Simulation summary

Crystal & Symmetry & Case & Theory & Remark & Result \\
\hline
TiO2(B) & C2/m & +1.6% biaxial strain in the (001) plane & PBEsol & - & total energy per atom referenced to zero strain 6.507 meV atom⁻¹; average in-plane stress (tensile positive) 5.480 GPa \\
Pb2HfZrO6 & P4mm & +2% biaxial strain in the (100) plane, other dimensions held & PBEsol & doubtful & direction-averaged hole mass m$_{h}$ (harmonic mean) 0.622 m_0 \\
MgCdZnO$_{3}$ & Cm, #8 & - & SevenNet-l3i5 (machine-learned potential) & - & modulus of rigidity (Hill average) 33.02 GPa; VRH Young's modulus 90.17 GPa \\
Al$_{2}$AsSb & R3m, #160 & - & PBE+D3(BJ) & - & electron effective mass 0.11 m_0 \\
Mg$_{2}$CdCaSe$_{4}$ & Cm, #8 & +1% (001) biaxial strain & r2SCAN & - & theoretical smallest valence-to-conduction band gap at the same k-point 2.453 eV \\
half-Heusler ScPtSb & - & - & GW (G0W0@PBE) & - & theoretical band gap 0.82 eV \\
RbSn₂AsBr₂ & P6̄m2, No. 187 & - & PBE & - & bulk modulus B$_{0}$ 27 GPa \\
tungsten trisulphide (WS$_{3}$) & P4/ncc, #130 & - & PET-OMat-S (machine-learned potential) & doubtful: it relaxed to a cell whose proportions differ from the given one's by over 8% & average volume per atom 27.9 Å³/atom \\
GeSnSTe & P4/mmm, #123 & at 4 GPa & SCAN & - & theoretical band gap 0.00 eV \\
ScHf$_{2}$Zr & Pmm2, #25 & - & PBEsol & - & density ρ 9.297 g/cm³; average nearest-neighbor distance ⟨d$_{NN}$⟩ 3.100 angstrom; lattice parameter a 3.181 angstrom; b 5.013 angstrom; cell length c 5.524 angstrom; average distance from the Sc site to its 12 nearest neighbors 3.148 angstrom \\
SnSi$_{2}$Ge$_{3}$ & I-4m2, #119 & - & PBE & - & C44 53.20 GPa \\
NbVN$_{2}$ & P3m1, #156 & -0.5% (0001) biaxial strain & AM05 & - & D(E) averaged from about 0.2 eV below to about 0.2 eV above E$_{F}$ 0.369 states/eV per atom \\
MgZnO$_{2}$ & P3m1, #156 & ε$_{biax}$ = -3.6% in the (0001) plane, all other strains zero & PBEsol & - & electron effective mass 0.28 m_0 \\
Ge$_{5}$Si$_{3}$ & P3m1, #156 & at 2 GPa & PBE & - & volume strain ε$_{V}$ -2.600 % \\
SnSi$_{2}$O$_{6}$ & C2, #5 & - & r2SCAN+D3(BJ) & - & theoretical band gap 4.12 eV \\
HfZrGe$_{2}$O$_{8}$ & I-4, #82 & +1% (001) biaxial strain & SevenNet-0 (machine-learned potential) & - & total energy per atom referenced to zero strain 2.604 meV atom⁻¹; average in-plane stress (tensile positive) 3.889 GPa \\